Computed values

the gas-phase ligand exchange Pt(MeCp)(CH3)3 + SiCl4 → Pt(MeCp)(CH3)2Cl + SiCl3CH3 was studied in ωB97M-V//ωB97X-D3(BJ), where its Eckart-barrier tunneling enhancement factor at the highest saddle point at 100 °C equals 1, its Eckart-barrier tunneling enhancement factor at the highest saddle point at 200 °C equals 1, its Eckart-barrier tunneling enhancement factor at the highest saddle point at 300 °C equals 1 and its Eckart-barrier tunneling enhancement factor at the highest saddle point at 400 °C equals 1.
Within r2SCAN+rVV10, the reaction HfH* + F* + H2(g) → HfH2* + HF(g) at a top Hf atom (originally bonded to 6 F) on amorphous form of HfOF₂ (1.39 nm² cell) (remark: not checked against measurements; one site of one small amorphous model) is found to have a reaction energy of the ligand uptake step of 2.11 eV.
La on Hf's site next to N on O's site in HfZrO4 (Pc) (polar orthorhombic phase, Hf and Zr in alternate (001) planes, charge +1, spin 1/2, on the O site with 2 Hf and 2 Zr at a mean 2.19 Å, about C1 symmetry, nucleus: Zr with 7 O at 2.00 to 2.38 Å and 1 N at 2.15 Å, 2.15 Å from the atom with the most spin) was studied in HSE06 (remark: this charge is never the stable one; the isotropic part lacks core polarization), where its ⁹¹Zr dipolar hyperfine term T (A∥ = a_iso + 2T) equals -0.48 MHz.
a native O atom near the interface of amorphous SiO₂ on beta-Ga₂O₃(2̄01) (0.4 Å into the amorphous SiO2 from interface 1, total charge +1, reaction: O-H → H on another O, sought towards the channel's middle) was studied in r2SCAN (remark: one path at one site in one model; not checked against measurements), where its ETS − EFS equals 0.41 eV.
Within r2SCAN+rVV10, one Pb atom on free-standing monolayer 1T-PtS2 with one S vacancy in the upper face (remark: not checked against measurements; may not be converged; assumes that the spin changes freely) is found to have a through-layer migration barrier for an atom landing on the upper face, relative to its landing site of 2.91 eV and a penetration barrier from below, relative to the landing site of 2.27 eV.
the reaction SiH2Cl2* → SiHCl2* + H* on Co/Si-terminated CoSi(100) precovered with 0.6 iPr-dad per nm² (1.56 nm² cell, iPr-dad: 1,4-diisopropyl-1,4-diazabutadiene) was studied in rev-vdW-DF2 (remark: not checked against measurements; an adsorbed state may be short-lived), where its reaction energy with each species adsorbed separately equals -0.11 eV.
Within PBEsol with a finer k-mesh on r2SCAN+rVV10 geometries, a polar o-phase (Pca21) Hf₀.₅Zr₀.₅O₂ (111) layer between two grounded Pt (111) contacts (6 cation planes thick, ordered alloy, fcc Pt strained to fit the film, abrupt single-domain model, polarization counted from cubic fluorite, with La in place of all the outermost cations and 1/2 O removed for each outermost cation at its top interface, at the top electrode) (remark: the same calculation in r2SCAN+rVV10 missed its lab check; an electrode reconstructed; includes any change in the interface's bonding) is found to have an n-type Schottky barrier for P away from the electrode relative to P toward it of 0.34 eV.
Within r2SCAN, Mo-for-Si substitution at the (131) twin boundary of C54-TiSi₂ (1.37 solute atoms per nm², with a the shortest axis and c the longest) is found to have a minimum Mo-Si distance of 2.42 Å, a minimum Mo-Ti distance of 2.71 Å, a Bader charge of the Mo solute of -0.01 e and an extra boundary-normal displacement of the grains compared with the clean boundary (positive = expansion) of 0.11 Å.